At the r2SCAN+rVV10 level, clean 4H-SiC(11-20) after uptake of 11.2 HF/nm² (periodic surface cell, 1.07 nm² in area) (remark: a rebuilt layer, which a real surface needn't reach) shows a mean net atomic charge (Bader) of added H with 1 C neighbors of 0.07 e and a mean H-C bond length for added H bonded to 1 C of 1.094 Å.

At the r2SCAN+rVV10 level, initially bare rutile SnO2(110), after replacing 7.0 O per nm² by S (periodic surface cell, 1.29 nm² in area) (remark: sensitive to the slab's thickness) shows a mean net atomic charge (Bader) of added S with 3 Sn neighbors of -0.87 e and a mean S-Sn bond length for added S bonded to 3 Sn of 2.537 Å.

According to r2SCAN+rVV10, the initially bare monoclinic WO3 (001) surface at a HCl coverage of 3.7 nm⁻² (periodic surface cell, 1.08 nm² in area) has a mean net atomic charge (Bader) of added Cl with 1 W neighbors of -0.58 e and a mean Cl-W bond length for added Cl bonded to 1 W of 2.475 Å.

According to r2SCAN+rVV10, the β-Si3N4(0001) surface bearing 6.0 OH and 6.0 NH per nm², with 4.0 HCl per nm² adsorbed (periodic surface cell, 1.50 nm² in area) (remark: a rebuilt layer, which a real surface needn't reach; the starting surface has a lower form) has a mean Bader charge (added Cl held by hydrogen bonds alone) of -0.74 e.